Calculated properties

We ran r²SCAN on the (110) face of rock-salt NTi (film 7.4 angstroms in thickness) and found that its calculated E$_{g}$ is 0.00 eV. Experimentally, bulk NTi (rock-salt (B1), Fm-3m) has a band gap of 0 eV (a metal, no gap).